Within MACE-MPA-0 (machine-learned potential), Pt<sub>5</sub>Ni<sub>7</sub> (space group C222) is found to have a lowest optical phonon at the zone centre (negative if imaginary) of 61.25 cm⁻¹.
Sn<sub>2</sub>H<sub>2</sub>Cl<sub>4</sub> (space group P2<sub>1</sub>/c) (1.5 GPa) was studied in TM, where its mean electron mass equals 1.28 electron masses.
Within PBEsol, CuCd2GaS4 (space group Pmn21) is found to have an onset of strong absorption (10 per μm) of 2.349 eV, a reflectance at 589 nm of 25.69 %, a refractive index at 589 nm of 3.023, a refractive index at 193 nm of 2.275 and an extinction coefficient at 193 nm of 1.823.
Sr2Pt3LiAs4 (space group P-4m2) was studied in PBEsol (remark: without LO-TO splitting), where its top optical phonon equals 381 cm⁻¹.
Within PBEsol+SOC, ScInGaTiO<sub>6</sub> (space group R3) is found to have a density of states within about 0.2 eV of the Fermi level of 0.536 states/eV per atom, a largest spin moment on one atom of 0.704 μB and a largest orbital moment on one atom, in size of 0.028 μB.
Within PBEsol, Li<sub>2</sub>TlAsS<sub>4</sub> (space group I-42m) is found to have a bulk modulus of 31 GPa.
CoMn7 (space group Fm-3m) was studied in SevenNet-0 (machine-learned potential) (remark: not the ground state), where its lowest optical phonon at the zone centre (negative if imaginary) equals 35.41 cm⁻¹.
Cs<sub>2</sub>FeBrF<sub>6</sub> (space group I4/mmm) (under uniaxial strain of +2.4% in the [110] direction) was studied in r2SCAN, where its mean transverse strain equals -0.355 %.
SrAg<sub>2</sub>SnS<sub>4</sub> (space group I222) (-2.4% [010] uniaxial strain, lateral dimensions fixed) was studied in N12-SX, where its theoretical band gap equals 1.10 eV.
Within DSH, C<sub>8</sub>O<sub>4</sub>Te<sub>2</sub> (space group Pnnm) (+3% (001) biaxial strain) is found to have a theoretical band gap of 2.91 eV.
Be<sub>6</sub>CdHgSe<sub>8</sub> (space group F-43m) was studied in MACE-MPA-0 (machine-learned potential), where its longitudinal speed of sound in a polycrystal equals 4.646 km/s, its transverse speed of sound in a polycrystal equals 2.470 km/s and its elastic Debye temperature equals 300.2 K.
Mg<sub>2</sub>AlSi<sub>2</sub> (space group Immm) (under uniaxial strain of -0.8% in the [010] direction) was studied in CHGNet 0.3.0 (machine-learned potential), where its volume equals 18.7 Å³ per atom.